compound; symmetry; system; functional; remark; result
gas-phase WF(OH) fragmenting into W(OH) and atomic fluorine; -; -; PBE0-D3(BJ)//ωB97X-D3(BJ); "not checked against measurements; a ground state's spin is unsure"; bond dissociation energy (BDE) at 0 K 6.23 eV
interstitial Mo atom in amorphous hydrogenated silicon carbonitride, a-SiCN:H, containing 39 at.% H; -; net charge +1, mean of the cells; DFT (r2SCAN); "not checked against measurements; the glass is a bond-switching model; an electronic state is unsure; a saddle is unconfirmed; a lower path may be missing"; energy barrier to migrate 10 Å from the most stable site 2.78 eV
corundum (alumina); -; hydrogen interstitial paired with a lanthanum-on-aluminum substitution (H_i–La_Al), charge -1, C1 symmetry, local vibrational mode: the 3rd highest of 3; PBEsol at r2SCAN's lattice; -; harmonic vibrational frequency (80-site supercell, single k-point) 1159 cm-1
gaseous CuC8H17N2 in the saturated vapor over solid Cu2(iPr-amd)2; -; molecular crystal, space group C2/c, 4 formula units per primitive cell; r2SCAN-D4//rev-vdW-DF2; "the same calculation in rev-vdW-DF2 missed its lab check on differences between like compounds; melting and decomposition are ignored; this method overstates metal-organics' vapor pressures, on average over tenfold; a very soft mode may overstate the entropy and pressure"; equilibrium mole fraction at the temperature corresponding to a vapor pressure of 1 mmHg 8.7e-21
V_O defect in amorphous In-Ga-Zn oxide, In/Ga/Zn = 3/1/2; -; realization no. 2 of the 168-atom cell; DD-PBE0; "a learned potential made the glass; not checked against measurements"; long-range diffusion barrier relative to the most stable site, q = +2 1.43 eV
gas-phase dissociative ionization e⁻ + GaMe → Ga⁺ + CH3 + 2 e⁻; -; -; B2GP-PLYP-D3(BJ)//ωB97X-D3(BJ); not checked against measurements; 0 K thermochemical threshold energy 8.58 eV
surface reaction RhH(PF3)_ads → RhH_ads + PF3_ads over Rh(111); -; -; harmonic transition-state theory on rev-vdW-DF2; this method missed its lab check on barriers; log10(k_rev/s⁻¹) at 300 °C, per site at unit coverages 12.1
ionic dissociation of H2S in liquid H2O yielding HS⁻ + H⁺; -; ligand, in any protonation state: sulfide; LC-ωPBE-D3(BJ)/SMD//B3LYP-D4 with no outer waters and a literature proton hydration energy; "the same calculation in ωB97M-V/SMD missed its lab check; the method's mean absolute error on like measurements is 3.8 log units"; negative base-10 logarithm of the acid dissociation constant at 25 °C 16.5
monoclinic gallium oxide; -; silver-on-gallium substitution (Ag_Ga), 6-fold O-coordinated Ga site, mean distance 2.00 Å, total magnetic moment 2 μB for q = 0 and 1 μB for q = -1; DFT (r2SCAN); such energies were too low in their lab check; "vertical PL energy, conduction band electron captured by the defect at q = 0 0.36 eV; vertical optical ionization energy, electron to the conduction band, initial charge state -1 2.16 eV"
low-density amorphous structure of InGaZnO4 at 5.53 grams per cubic centimetre; -; "O atom (bonded to 2 In, 1 Ga and 1 Zn; 3.38 Å from the defect) at interstitial H (charge -1; as a hydroxyl; nearest metals Zn at 2.4 Å, Zn at 2.5 Å, Zn at 2.6 Å, In at 3.3 Å and Ga at 3.4 Å)"; LAK on r2SCAN geometries; "such values missed their lab check; a learned potential made the glass; it may ionize in a larger cell; metals trap two of the electrons, and in HSE06 such forms are almost never as stable as charge +1; includes a lasting rearrangement of the glass"; ¹⁷O NMR quadrupolar coupling parameter C_Q 2.30 MHz
bare Ru(0001); -; ordered monolayer of the carboxylic acid C9H18O2 (R-COOH → RCOO* + ½ H2, R = octyl), 3.97 molecules per nm², 1 per cell; rev-vdW-DF2; -; "number of gauche dihedrals in the tail chains 0 per cell; mean number of adsorbate–substrate bonds 2 per molecule; average O(molecule)–Ru(surface) bond distance 2.10 angstrom"
dissociative electron attachment to gas-phase InO(OH) forming OH⁻ and InO; -; -; ωB97M-V//ωB97X-D3(BJ); not checked against measurements; 0 K thermochemical threshold energy 1.16 eV
the reaction BHI* → BI* + H* on Mo(110); -; -; r2SCAN+rVV10//rev-vdW-DF2; not checked against measurements; energy of reaction with all species adsorbed separately -0.14 eV
β-Si3N4(0001) with 6.0 F and 6.0 NH per nm², after adsorbing 1.3 HF per nm²; -; 1.50 nm² cell; r2SCAN+rVV10; "a rebuilt layer, which a real surface needn't reach; from a provisional projection"; "mean ICOHP in the starting surface of the nitrogen–silicon back bonds that remain intact, surface N subsequently bonded to 1 added H -8.19 eV; bond-averaged ICOHP for intact back bonds from surface N with 1 added H to neighboring Si, after modification -8.73 eV"
the reaction RhH(PF3)3* → Rh(PF3)3* + H* on Al/Rh-terminated RhAl(110); -; -; rev-vdW-DF2; this method missed its lab check; forward barrier Ea,fwd, referenced to the adsorbed reactant 0.11 eV
α-MoSi2; I4/mmm; Ge on Si's site; DFT (PBEsol); not checked against measurements; "relaxation volume 2.3 Å^3; strain derivative of the formation energy under tensile biaxial strain in the (001) plane -45 meV/%; strain derivative of the defect formation energy under uniaxial tension along [100] -17 meV/%"
amorphous SiO2 after drying, with exposed, strained Si and a free OH coverage of 1.4 per nm²; -; tetrakis(ethylmethylamido)hafnium adsorbed, surface cell area 1.45 nm²; r2SCAN+rVV10; "one patch of a glass that a learned potential made; the slab has a lower form"; "change in surface dipole moment per simulation cell upon adsorption (positive when its positive end faces outward) 1.30 e Å; shift in the adsorption energy due to zero-point vibrations 0.24 eV; entropy of adsorption in the harmonic approximation at 250 °C and 1 bar -309 J/(mol K)"
rutile TiO2 with 2 Bi for Ti and 1 O vacancy in 8 formula units; -; lowest arrangement found, stress-free, space group Cm; r2SCAN+rVV10; not checked against measurements; "oxygen character of the valence-band-edge states 0.67; bismuth character of the valence-band-edge states 0.22; titanium character of the valence-band-edge states 0.11; Ti-projected weight of the conduction band edge 0.91; O-projected weight of the conduction band edge 0.06"
rs-Al0.67Sc0.33N with 12.5% Hf and 4.17% charge-compensating vacancies on the cation sites; -; zero pressure, one Al24Sc16Hf6N48 SQS; r2SCAN+rVV10; -; "effective number of nearest neighbors of N 5.5; mean bond distance of N to its bonded neighbours 2.122 angstrom"
loss of a C atom from CHC* to the Si-terminated CoSi2(111) surface, leaving CH* + C*; -; -; harmonic transition-state theory on r2SCAN+rVV10//rev-vdW-DF2; the same calculation in rev-vdW-DF2 missed its lab check on barriers; "log10 of the rate constant of the forward reaction in s⁻¹ at 200 °C -7.6; log10 of the rate constant of the forward reaction in s⁻¹ at 300 °C -4.0; log10 of the rate constant of the forward reaction in s⁻¹ at 400 °C -1.5"
Si in place of Hf at the 180° domain wall on (010) in polar orthorhombic (Pca21) HfO2; -; with the tetragonal pattern reversed and the polar layers in register, which is locally Pbca, charge 0, defect at (0, 0, 0) of the non-polar parent's cell, one defect per 53 Å² of wall; HSE06 on r2SCAN+rVV10 geometries; not checked against measurements; "trapping energy of the defect at the domain wall, positive if attractive 0.007 eV; energy difference between the two domains (absolute value) 0.001 eV"
the gas-phase dissociative ionization e⁻ + RuCl(NH2) → Ru(NH2) + Cl⁺ + 2 e⁻; -; -; B2GP-PLYP-D3(BJ)//ωB97X-D3(BJ); not checked against measurements; 0 K thermochemical threshold energy 16.96 eV
conversion of adsorbed MoO(NH)Cl2 to adsorbed MoO(HCl)NCl on Mo/N-terminated β-Mo2N(001); -; -; harmonic transition-state theory on optB88-vdW//rev-vdW-DF2; the same calculation in rev-vdW-DF2 missed its lab check on barriers; "log10 of the rate constant of the forward reaction in s⁻¹ at 200 °C -10.2; log10 of the rate constant of the forward reaction in s⁻¹ at 300 °C -6.1; log10 of the rate constant of the forward reaction in s⁻¹ at 400 °C -3.1"
gas-phase dissociation GaF3(OMe2) → GaF3 + Me2O; -; -; r2SCAN-D4//ωB97X-D3(BJ); not checked against measurements; bond dissociation energy (BDE) at 0 K 1.32 eV
Ni(c-CCHCHCHCH)(NO) adsorbate on the (111) facet of Ni; -; -; RPBE//rev-vdW-DF2; "the same calculation in rev-vdW-DF2 missed its lab check; a ligand is bound by another atom than usual"; energy of formation from Ni(s), CH4(g), NH3(g), H2O(g) and H2(g) 9.63 eV
clean hexagonal La2O3(0001); -; "surface O atom (bonded to 4 La; 0.8 Å below the adsorbate-free surface's top heavy atom; one of 3 alike) beside the adsorbed product of the step HfCl4 → HfCl3* + Cl*, adsorbed at an areal density of 0.83/nm²"; r2SCAN ΔSCF on r2SCAN+rVV10 geometries; "its lab check passed, but had no case like this; the substrate's O line converged slowly; the product may have lower forms; a little less sure, as it converged slowly"; "oxygen 1s core-electron binding energy shift (ΔCEBE) from the same level in the substrate -0.08 eV; O 1s final-state shift vs. the substrate line 0.15 eV"
clean (110) surface of tungsten; -; "reaction Mo(C6H6)2 → C12H11Mo* + H* (by C-H scission) at a full inhibitor layer of bis(dimethylamino)dimethylsilane (bound by SiMe2(NMe2)2 → SiC4H12N* + C2H6N*; 1.3 per nm²), surface cell area 1.48 nm²"; rev-vdW-DF2//r2SCAN+rVV10; "not checked against measurements; the inhibitors move aside, over an unknown barrier"; activation barrier from the adsorbed state 1.17 eV
gaseous ReO(NMe2)⁻; -; doublet, anion of: (dimethylamido)oxorhenium; B2GP-PLYP-D3(BJ)//ωB97X-D3(BJ); -; electronic spin-state splitting E_quartet − E_doublet 0.35 eV
baddeleyite-type hafnium oxide; -; nickel-on-hafnium substitution (Ni_Hf), charge -2, spin 1, about C1 symmetry, nucleus: Ni with 4 O at 1.97 to 2.20 Å, part of the defect and with the most spin; hybrid DFT (HSE06); -; "Voronoi spin population of the atom 1.766 electrons; s-orbital spin population in the atom's PAW sphere 0.003 electrons; PAW-sphere p spin population of the atom 0.004 electrons; atomic d spin population ρd (PAW sphere) 1.736 electrons"
abstraction CoCl2(g) + CH3(g) → CoCl(g) + CH3Cl(g); -; -; CCSD(T)//ωB97X-D3(BJ); "the same calculation in ωB97M-V missed its lab check on activation energies; the saddle lies below the separated products; part of the path wasn't followed, so the barrier may be higher; its basis overbinds saddles with such heavy atoms, so the barrier is probably too low"; transition-state enthalpy at 298 K (relative to the separated reactants, triplet path) -0.6 kJ/mol
a free-standing (0001) film of 4 cation layers cut from wurtzite (P63mc) ZnO; -; bare, faces named by its polarization as cut; one-shot HSE06 on r2SCAN+rVV10 orbitals and geometries; "not checked against measurements; the film left that phase as it relaxed, and what it became depends on the search"; "surface excess energy per unit area relative to the parent crystal, averaged over both sides 1.163 J/m^2; relative energy (bulk P63mc wurtzite taken as zero) 328.2 meV per cation"
dissociation of gaseous NiCl2(AsH3) into NiCl2 and AsH3; -; -; B2GP-PLYP-D3(BJ)//ωB97X-D3(BJ); not checked against measurements; bond dissociation energy (BDE) at 0 K 0.70 eV